Calculated properties

compound & case & theory & remark & Bader charge on H [e] \\
\hline
an O vacancy holding one H in amorphous In-W oxide (In:W = 14:1) & charge 0, with H bonded to W at 1.74 Å, In at 2.37 Å, and 2.27 Å from the nearest O & DFT-r2SCAN & a learned potential made the glass & -0.39 \\